Simulation summary

Compound; Space group; Method; Volume [Å³/atom]
orthorhombic PdMgBa; Pnma, no. 62; GGA-PBE; 27.9